NbW2MoS8 (P3m1) (+1.2% uniaxial strain along [1-100]) was studied in r²SCAN+rVV10, where its lattice constant a equals 3.238 Å, its unit cell dimension c equals 24.72 Å, its density equals 6.060 g/cm3, its mean NN distance equals 2.422 Å, its shortest S–neighbor distance in the first coordination shell equals 2.411 Å and its longest S bond length in the first coordination shell equals 2.455 Å.
Ta2Nb4As3P3 (Cm, No. 8) was studied in r2SCAN, where its lattice constant a equals 12.08 Å, its unit-cell parameter b equals 3.413 Å, its unit cell dimension c equals 10.11 Å, its density equals 8.717 g/cm3, its mean NN distance equals 2.556 Å and its β angle of the conventional unit cell equals 106.2 deg.
Within HSE06, Sn2SeSO10 (C2, No. 5) (pressure: 3 GPa) is found to have a lattice constant a of 6.897 Å, a unit-cell parameter b of 8.400 Å, a unit cell dimension c of 7.063 Å, a density of 4.538 g/cm3, a mean NN distance of 1.651 Å and a shortest O–neighbor distance in the first coordination shell of 1.461 Å.
Within r2SCAN, Si2GeC3 (Cm) (-1.6% biaxial strain in the (100) plane) is found to have a lattice constant a of 31.28 Å, a unit-cell parameter b of 3.078 Å, a unit cell dimension c of 5.329 Å, a density of 4.331 g/cm3, a mean NN distance of 1.882 Å and a shortest Ge–neighbor distance in the first coordination shell of 1.913 Å.
Measurements on SnSe (Pnma) find a density of 6.179 g/cm³ (273 K). beta-SnSe (Cmcm, No. 63) was studied in r²SCAN+rVV10, where its lattice constant a equals 4.251 Å, its unit-cell parameter b equals 11.81 Å, its unit cell dimension c equals 4.233 Å, its density equals 6.181 g/cm3, its mean NN distance equals 2.706 Å and its shortest Se–neighbor distance in the first coordination shell equals 2.706 Å.
Within HSE06, BaTl2MoWO8 (R3m, No. 160) is found to have a lattice constant a of 6.190 Å, a unit cell dimension c of 22.03 Å, a density of 6.499 g/cm3 and a mean NN distance of 1.995 Å.
Within r²SCAN+rVV10, C5RuSe5 (C2/c, No. 15) (pressure: 8 GPa) is found to have a lattice constant a of 11.61 Å, a unit-cell parameter b of 7.037 Å, a unit cell dimension c of 10.93 Å, a density of 4.619 g/cm3, a mean NN distance of 1.697 Å and a shortest Se–neighbor distance in the first coordination shell of 1.670 Å.
Zn2OCl2 (Fddd, No. 70) (+1% [001] uniaxial strain) was studied in HSE06, where its lattice constant a equals 6.581 Å, its unit-cell parameter b equals 9.966 Å, its unit cell dimension c equals 10.63 Å, its density equals 4.147 g/cm3, its mean NN distance equals 2.177 Å and its shortest Cl–neighbor distance in the first coordination shell equals 2.444 Å.
MnC4N6 (P42/mnm, No. 136) was studied in PBEsol (remark: not the ground state), where its lattice constant a equals 6.889 Å, its unit cell dimension c equals 7.517 Å, its density equals 1.741 g/cm3 and its mean NN distance equals 1.284 Å.
Within r2SCAN, Rh2Pd2SbAs (P4mm, No. 99) is found to have a lattice constant a of 3.946 Å, a unit cell dimension c of 6.390 Å, a density of 10.27 g/cm3, a mean NN distance of 2.475 Å, a shortest Pd–neighbor distance in the first coordination shell of 2.455 Å and a longest Pd bond length in the first coordination shell of 2.912 Å.
Na4Y2ScInSe8 (C2/m, No. 12) was studied in r2SCAN, where its lattice constant a equals 14.01 Å, its unit-cell parameter b equals 8.107 Å, its unit cell dimension c equals 8.346 Å, its density equals 4.484 g/cm3, its mean NN distance equals 2.839 Å and its β angle of the conventional unit cell equals 124.0 deg.
Within PBEsol, FeHgO (C2/m, No. 12) (spin-restricted) is found to have a lattice constant a of 8.188 Å, a unit-cell parameter b of 3.513 Å, a unit cell dimension c of 6.913 Å, a density of 9.395 g/cm3 and a mean NN distance of 2.056 Å.
Sn5S7 (P-3m1, No. 164) (ε_biax = +1.6% in the (0001) plane) was studied in r²SCAN+rVV10, where its lattice constant a equals 3.933 Å, its unit cell dimension c equals 21.05 Å, its density equals 4.816 g/cm3, its mean NN distance equals 2.672 Å, its shortest Sn–neighbor distance in the first coordination shell equals 2.621 Å and its longest Sn bond length in the first coordination shell equals 2.959 Å.
In experiments on Ar (fcc, Fm-3m) at ambient pressure, the density is 1656 kg/m³. Ar (Fm-3m) (at 4 GPa) was studied in HSE06+D3, where its lattice constant a equals 4.784 Å, its density equals 2.423 g/cm3, its mean NN distance equals 3.383 Å and its Ar-site bond length averaged over the 12 nearest neighbours equals 3.383 Å.
Within r2SCAN, Ta3Cu5 (P4/mmm, No. 123) (ε_biax = +2.4% in the (001) plane) is found to have a lattice constant a of 2.834 Å, a unit cell dimension c of 14.05 Å, a density of 12.67 g/cm3, a mean NN distance of 2.603 Å, a shortest Ta–neighbor distance in the first coordination shell of 2.728 Å and a longest Ta bond length in the first coordination shell of 2.834 Å.
MgPb3S3Se (R3m, No. 160) (ε_biax = +1.5% in the (0001) plane) was studied in r2SCAN, where its lattice constant a equals 4.166 Å, its unit cell dimension c equals 40.55 Å, its density equals 6.711 g/cm3, its mean NN distance equals 2.903 Å, its shortest S–neighbor distance in the first coordination shell equals 2.751 Å and its longest S bond length in the first coordination shell equals 3.006 Å.